We ran PBEsol on the band of the Si-H stretch of SiH bonded to two Cl and Si (one mode per cell) at the reacting site after the step SiH2Cl2(g) → SiHCl2* + H* (at the two atoms of one dimer (bare Si and bare Si)) on silicon (001) (clean, 2x1 reconstruction) (simulation cell of 2.4 nm²) (remark: the product may have lower forms) and found that its mean length of the stretching bonds is 1.497 Å.
We ran optB88-vdW//rev-vdW-DF2 on the reaction HI* → H* + I* on Si-terminated HfSi(210) (axes b < c < a) (remark: the same calculation in rev-vdW-DF2 missed its lab check; the saddle is mainly another motion than the bond's breaking) and found that its activation barrier from the adsorbed reactant is 0.12 eV and its energy of the transition state relative to the gas-phase reactant is -0.65 eV.
We ran ωB97X-D3(BJ) on gaseous SF4⁺ (doublet, cation of: sulfur tetrafluoride) and found that its Hirshfeld charge on the S atom is 0.78 e, its least positive Hirshfeld charge on one F atom is 0.04 e, its most positive Hirshfeld charge on one F atom is 0.07 e, its Hirshfeld spin population on the S atom is 0.47, its lowest Hirshfeld spin population on one F atom is 0.03 and its highest Hirshfeld spin population on one F atom is 0.23.
When a C atom (bonded to 3 H and C; C-C 1.50 Å) of intact adsorbed acetylacetone (enol) on pristine Rh(111) (adsorption density 1.01 nm⁻²) is calculated with PBEsol ΔSCF on r²SCAN+rVV10 geometries (remark: not checked against measurements), the core-level C 1s binding-energy shift (relative to C bonded to 3 H and C in gaseous Hacac, 1.49 Å from its heavy neighbour, after adding the adsorbate-free surface's work function) is -1.51 eV.
We ran rev-vdW-DF2 on the reaction CNH* → CN* + H* on W(110) (remark: not checked against measurements) and found that its reaction energy (each species adsorbed separately) is -0.83 eV.
When a C atom (in C4F6, which has no bond to the surface; bonded to F and 2 C; one of 2 alike) of reacted octafluorocyclobutane (split into C4F6 (with no bond to the surface) and 2 × F (on Si)) on clean NiSi(010) surface (indexed in Pnma with b as the shortest axis) (adsorption density 0.89 nm⁻²) is calculated with r²SCAN on r²SCAN+rVV10 geometries (remark: the thin slab distorts; the surface is metastable, as it has a lower form; other products may be lower), the Bader charge of C (ground state) is 0.64 e.
We ran r²SCAN-D4//ωB97X-D3(BJ) on gaseous SiF2(NHtBu) (name: (tert-butylamido)difluorosilicon) (remark: not checked against measurements) and found that its vertical ionization energy is 8.20 eV, its adiabatic ionization energy is 7.12 eV, its vertical electron affinity is 0.69 eV, its adiabatic electron affinity is 1.51 eV and its anion vertical detachment energy is 2.32 eV.
We ran CCSD(T)//ωB97X-D3(BJ) on ion-pair production in the gas phase (e + SiHBrI₂ → SiHBrI⁺ + I⁻ + e) (remark: not checked against measurements) and found that its thermochemical threshold energy at 0 K is 7.49 eV.